Calculated properties

amorphous In-Ga oxide (In:Ga = 1:5), Ga atom (bonded to 6 O; 2.53 Å from the defect) at interstitial H (charge +1; as a hydroxyl; nearest metals Ga at 2.3 Å, In at 2.4 Å, Ga at 2.5 Å, In at 2.7 Å and Ga at 2.8 Å); DFT (r2SCAN) (remark: such values missed their lab check; a learned potential made the glass); NQCC C_Q for Ga-71 13.3 MHz; η (EFG) 0.45
a-Ga-Zn-O (cation ratio Ga:Zn = 1:1), Ga atom (bonded to 4 O; 2.96 Å from the defect) at an O vacancy holding one H (charge +1; as H on metal; the missing O was bonded to 1 Ga and 3 Zn; nearest metals Zn at 2.0 Å, Zn at 2.0 Å, Ga at 2.1 Å, Zn at 2.1 Å and Ga at 3.2 Å); HSE06 on r²SCAN geometries (remark: such values missed their lab check; a learned potential made the glass; the sign means little, as η is near 1); NQCC C_Q for Ga-71 5.2 MHz
amorphous oxide with a metal composition of In:Ga:Zn = 3:2:1, Ga atom (bonded to 4 O; 3.19 Å from the defect) at an O vacancy holding one H (charge -1; as H on metal; the missing O was bonded to 2 In, 1 Ga and 1 Zn; nearest metals Ga at 1.9 Å, Zn at 2.1 Å, In at 2.2 Å, In at 2.4 Å and In at 3.6 Å); DFT (r2SCAN) (remark: such values missed their lab check; a learned potential made the glass; it may ionize in a larger cell; metals trap two of the electrons, and in HSE06 such forms are almost never as stable as charge +1; the sign means little, as η is near 1); NQCC C_Q for Ga-71 5.8 MHz; η (EFG) 0.90
amorphous oxide with a metal composition of In:Ga:Zn = 1:3:2, Ga atom (neighbours O at 1.78, 1.82, 1.87 and 1.95 Å; nearest metal Ga at 2.75 Å; 2.37 Å from the defect) at an O vacancy (charge +2; the missing O was bonded to 1 In and 2 Ga; nearest metals Ga at 2.4 Å, In at 2.5 Å, Ga at 2.5 Å, Zn at 2.9 Å and Zn at 3.3 Å); HSE06 on r²SCAN geometries (remark: such values missed their lab check; a learned potential made the glass); NQCC C_Q for Ga-71 30.1 MHz; η (EFG) 0.84
amorphous Ga2O3, Ga atom (bonded to 5 O; 2.94 Å from the defect) at an O vacancy with one H 2.9 Å away (charge -1; as H on metal; the missing O was bonded to 3 Ga; the metals nearest to the vacant site are Ga at 1.3 Å, Ga at 1.6 Å, Ga at 2.6 Å, Ga at 3.5 Å and Ga at 3.5 Å); HSE06 on r²SCAN geometries (remark: such values missed their lab check; a learned potential made the glass; metals trap two of the electrons); NQCC C_Q for Ga-71 -13.1 MHz
amorphous oxide with a metal composition of In:Ga:Zn = 1:4:1, Ga atom (bonded to 4 O; 2.29 Å from the defect) at interstitial H (charge +1; as a hydroxyl; nearest metals Ga at 2.3 Å, Ga at 2.4 Å, Zn at 2.5 Å, Zn at 2.6 Å and Ga at 3.1 Å); HSE06 on r²SCAN geometries (remark: such values missed their lab check; a learned potential made the glass; the sign means little, as η is near 1); NQCC C_Q for Ga-71 11.2 MHz
amorphous Ga-Zn oxide (Ga:Zn = 2:1), Ga atom (bonded to 4 O; 3.41 Å from the defect) at an O vacancy holding one H (charge +1; as H on metal; the missing O was bonded to 2 Ga and 1 Zn; nearest metals Ga at 1.8 Å, Zn at 2.1 Å, Ga at 2.7 Å, Ga at 3.6 Å and Ga at 3.6 Å); DFT (r2SCAN) (remark: such values missed their lab check; a learned potential made the glass); NQCC C_Q for Ga-71 -11.4 MHz; η (EFG) 0.56
amorphous Ga-Zn oxide (Ga:Zn = 5:1), Ga atom (bonded to 4 O; 3.24 Å from the defect) at interstitial H (charge -1; as H on metal; nearest metals Ga at 1.5 Å, Ga at 2.7 Å, Ga at 2.8 Å, Ga at 3.2 Å and Zn at 3.4 Å); LAK on r²SCAN geometries (remark: such values missed their lab check; a learned potential made the glass; usually not the lowest form at this charge); NQCC C_Q for Ga-71 -15.3 MHz
a-Ga-Zn-O (cation ratio Ga:Zn = 1:2), Ga atom (bonded to 4 O; 3.89 Å from the defect) at interstitial H (charge +1; as a hydroxyl; nearest metals Zn at 2.4 Å, Zn at 2.5 Å, Ga at 2.6 Å, Zn at 2.7 Å and Ga at 3.4 Å); LAK on r²SCAN geometries (remark: such values missed their lab check; a learned potential made the glass; includes a lasting rearrangement of the glass); NQCC C_Q for Ga-71 11.3 MHz
a-In-Ga-O (cation ratio In:Ga = 1:2), Ga atom (bonded to 4 O at 1.77 to 1.97 Å), defect-free, quenched sample 6; DFT (r2SCAN) (remark: such values missed their lab check; a learned potential made the glass); NQCC C_Q for Ga-71 -27.6 MHz; η (EFG) 0.84
a-In-Ga-O (cation ratio In:Ga = 2:1), Ga atom (neighbours O at 1.83, 1.86, 1.86, 2.02 and 2.34 Å; nearest metal In at 3.11 Å; 3.08 Å from the defect) at interstitial H (charge +1; as a hydroxyl; nearest metals Ga at 2.4 Å, In at 2.6 Å, Ga at 2.8 Å, Ga at 2.9 Å and In at 3.0 Å); HSE06 on r²SCAN geometries (remark: such values missed their lab check; a learned potential made the glass); NQCC C_Q for Ga-71 27.3 MHz; η (EFG) 0.03
a-In-Ga-O (cation ratio In:Ga = 1:1), Ga atom (bonded to 4 O at 1.83 to 1.92 Å) (the higher in coupling of 2 such), defect-free, quenched sample 7; HSE06 on r²SCAN geometries (remark: such values missed their lab check; a learned potential made the glass; the sign means little, as η is near 1); NQCC C_Q for Ga-71 17.2 MHz
amorphous InGaZnO4, Ga atom (bonded to 4 O; 3.24 Å from the defect) at an O vacancy with one H 4.2 Å away (charge -1; as H on metal; the missing O was bonded to 2 In, 1 Ga and 1 Zn; the metals nearest to the vacant site are In at 1.6 Å, In at 2.0 Å, Zn at 2.2 Å, Ga at 3.3 Å and Ga at 3.4 Å); HSE06 on r²SCAN geometries (remark: such values missed their lab check; a learned potential made the glass; metals trap two of the electrons, and in HSE06 such forms are almost never as stable as charge +1); NQCC C_Q for Ga-71 26.0 MHz
amorphous In-Ga-Zn oxide (In:Ga:Zn = 3:1:1), Ga atom (bonded to 5 O; 3.46 Å from the defect) at interstitial H (charge -1; as H on metal; nearest metals Zn at 1.6 Å, In at 2.0 Å, In at 2.7 Å, Ga at 3.1 Å and In at 3.4 Å); DFT (r2SCAN) (remark: such values missed their lab check; a learned potential made the glass; usually not the lowest form at this charge); NQCC C_Q for Ga-71 -10.6 MHz; η (EFG) 0.78
amorphous In-Ga-Zn oxide (In:Ga:Zn = 2:3:1), Ga atom (bonded to 4 O at 1.83 to 1.90 Å), defect-free, quenched sample 6; DFT (r2SCAN) (remark: such values missed their lab check; a learned potential made the glass; the sign means little, as η is near 1); NQCC C_Q for Ga-71 15.0 MHz; η (EFG) 0.99
a-In-Ga-O (cation ratio In:Ga = 3:1), Ga atom (bonded to 4 O; 3.56 Å from the defect) at interstitial H (charge -1; as a hydroxyl; nearest metals In at 2.6 Å, In at 2.6 Å, In at 2.7 Å, In at 2.7 Å and In at 3.1 Å); LAK on r²SCAN geometries (remark: such values missed their lab check; a learned potential made the glass; metals trap two of the electrons, and in HSE06 such forms are almost never as stable as charge +1; includes a lasting rearrangement of the glass); NQCC C_Q for Ga-71 22.2 MHz